Simulation summary

formula; system; theory; remark; maximum Mo-O bond length within the adsorbate [angstrom]
MoO₂Cl₂ on the (321) surface of molybdenum precovered with 16.2 boron atoms per nm²; simulation cell of 1.11 nm² in the surface plane; rev-vdW-DF2; "it may split as it lands; the search may have missed a lower arrangement of the layer"; 1.94